Calculations on cubic Ca2AuSb [Fm-3m, cubic] with HSE06 hybrid DFT yield a calculated band gap of 0.35 eV. Calculations on hexagonal Hf5Sb4 [P63/mcm, hexagonal] with r2SCAN meta-GGA yield an energy of formation of -0.50 eV per atom.